Tl2OsF6 in P-3m1 / r2SCAN shifted to the HSE06 gap / calculated onset–gap separation (E_onset − E_gap): 1.49 eV / energy at which direct absorption first reaches 10 per micrometre: 5.41 eV / coefficient of direct absorption for 589 nm light: 0.00 per μm / ideal solar cell efficiency for a 0.5 μm thick absorber with direct absorption only: 1.8 %
NaTiP2O7 in P21/c / r2SCAN+U / magnitude of the Ti quadrupole coupling constant: 36.2 MHz / highest nuclear quadrupole resonance frequency of titanium: 7.75 MHz
SrCa2Pd2Pt7 in R-3m / r²SCAN (remark: metallic, and in good metals electrons carry most of the heat) / K/μ: 2.38 / longitudinal elastic wave velocity (v_l): 4.28 km s⁻¹ / transverse speed of sound: 2.22 km s⁻¹ / average speed of sound: 2.48 km s⁻¹ / T_Debye: 279 K / amorphous limit of the lattice thermal conductivity: 0.69 W/mK
IrPd3Al4 in P4/mmm / r²SCAN (remark: metallic, and in good metals electrons carry most of the heat) / carrier thermal conductivity at 300 K according to the Wiedemann–Franz law: 66 W/mK / K/μ: 2.79 / longitudinal elastic wave velocity (v_l): 5.50 km s⁻¹ / transverse speed of sound: 2.71 km s⁻¹ / average speed of sound: 3.04 km s⁻¹ / T_Debye: 376 K / amorphous limit of the lattice thermal conductivity: 1.0 W/mK
Sr2Zn7In in P-4m2 / r²SCAN / R(450 nm): 55 % / R(550 nm): 71 % / R(633 nm): 67 % / R(650 nm): 67 %
NaO3 in Imm2 / r²SCAN / main component V_zz of the EFG tensor at Na: 0.28 ×10²¹ V/m² / asymmetry parameter of the electric field gradient at Na: 0.63 / magnitude of the Na quadrupole coupling constant: 0.693 MHz / highest nuclear quadrupole resonance frequency of sodium: 0.369 MHz
Yb2RuH6 in Fm-3m / r²SCAN / Yb 5d electron count per atom (filled states): 1.5 / centre of gravity of the occupied Yb 5d states with respect to the Fermi energy: -5.49 eV / Yb 4f electron count per atom (filled states): 13.8 / centre of gravity of the occupied Yb 4f states with respect to the Fermi energy: -0.17 eV / Ru 4d electron count per atom (filled states): 7.5 / centre of gravity of the occupied Ru 4d states with respect to the Fermi energy: -3.97 eV
V2FePt2 in C2/m / r²SCAN / perceptual lightness L*: 80 / CIE a*: 1 / b*: 0.00 / chroma in the CIE L*a*b* colour space: 1
Mo2Ni3Ir4 in C2/m / r²SCAN / formation enthalpy: -0.17 eV atom⁻¹
TlBaSBr in R3m / HSE / calculated smallest direct gap: 3.42 eV / calculated E_g (with SOC): 3.27 eV / calculated minimum direct band gap with spin-orbit coupling: 3.27 eV
Li3Cu4CoO8 in C2/m / r2SCAN+U / formation enthalpy: -1.26 eV atom⁻¹
Co2GeAs in P21/c / r²SCAN / perceptual lightness L*: 74 / CIE a*: 3 / b*: 5 / chroma in the CIE L*a*b* colour space: 6